Simulation summary

Calculations on a C dangling bond (backed by three Si) near the interface of SiO2 on the polar faces of 4H-SiC (0.8 Å into the 4H-SiC from interface 2, the C face, (000-1), of 4H-SiC against SiO2, total charge 0, reaction: C• + NH3 → C-NH2 + H) with RPBE + transition-state theory with a kT/h prefactor (remark: one path at one site in one model; not checked against measurements) yield a log₁₀ of the forward reaction rate (s⁻¹) including zero-point energy at 125 °C of -25.4, a log₁₀ of the forward reaction rate (s⁻¹) including zero-point energy at 400 °C of -9.5, a log10(k_reverse [s⁻¹]) at 125 °C, incl. ZPE of 1.1 and a log10(k_reverse [s⁻¹]) at 400 °C, incl. ZPE of 6.2.
With r2SCAN+rVV10 + transition-state theory with a kT/h prefactor, we obtain for an O vacancy near the interface of nitrided SiO2 on Si(001) (5.0 Å into the amorphous SiO2 from interface 1, total charge 0, reaction: Si-Si + H2 → Si-H + H-Si) (remark: one path at one site in one model; not checked against measurements) a log₁₀ of the forward reaction rate (s⁻¹) including zero-point energy at 125 °C of -18.0, a log₁₀ of the forward reaction rate (s⁻¹) including zero-point energy at 400 °C of -5.1, a log10(k_reverse [s⁻¹]) at 125 °C, incl. ZPE of -13.3 and a log10(k_reverse [s⁻¹]) at 400 °C, incl. ZPE of -2.4.